PBEsol run on CuInSe₄Si (space group I4̄) finished: hole effective mass (harmonic mean over directions) = 0.311 mₑ, Voigt–Reuss–Hill shear modulus = 19.72 GPa, VRH-averaged elastic modulus E = 50.46 GPa, elastic constant C11 = 58.07 GPa, elastic constant C12 = 21.06 GPa
PBEsol run on Ba₂La₄O₃S₅ (space group Cm) finished: hole effective mass (harmonic mean over directions) = 1.420 mₑ, maximum zone-centre vibrational frequency of the computational cell = 409.2 cm^-1
PBEsol run on AgBr₆Cs₂La (space group Fm3̄m) finished: hole effective mass (harmonic mean over directions) = 0.641 mₑ, Voigt–Reuss–Hill shear modulus = 7.58 GPa, VRH-averaged elastic modulus E = 20.64 GPa, elastic constant C11 = 39.31 GPa, elastic constant C12 = 17.41 GPa
HSE06+D3(BJ) run on P₂Te₃ (space group C2/m) (remark: doubtful: the gap is so narrow that the bands may be inverted) finished: hole effective mass (harmonic mean over directions) = 0.110 mₑ
rMGGAC run on AsCaHMg (space group P4/nmm) finished: hole effective mass (harmonic mean over directions) = 0.738 mₑ
r2SCAN run on Mg₆S₅Te (space group Cm) finished: hole effective mass (harmonic mean over directions) = 0.561 mₑ
r2SCAN run on Cl₆K₂S (space group Fm3̄m) finished: hole effective mass (harmonic mean over directions) = 1.889 mₑ
PBEsol run on Au₃Bi₂CsK₂ (space group R3̄m) finished: hole effective mass (harmonic mean over directions) = 0.276 mₑ, Voigt–Reuss–Hill shear modulus = 11.03 GPa, VRH-averaged elastic modulus E = 28.10 GPa, elastic constant C11 = 32.59 GPa, elastic constant C12 = 13.87 GPa
rMGGAC run on HfLa₂MgO₆ (space group R3) finished: hole effective mass (harmonic mean over directions) = 1.206 mₑ
r2SCAN run on Cd₅OTe₄ (space group I4̄m2) finished: hole effective mass (harmonic mean over directions) = 0.721 mₑ
r2SCAN run on K3Na3Sb2AsH3 (space group R3) finished: hole effective mass (harmonic mean over directions) = 0.778 mₑ, maximum zone-centre vibrational frequency of the computational cell = 2009 cm^-1, ΔH_mix relative to KNaSbH (P3m1) and KNaAsH (P3m1) = 2.234 meV/atom
LAK run on C₃Si₂Ti (space group P3m1) (remark: doubtful) finished: hole effective mass (harmonic mean over directions) = 0.814 mₑ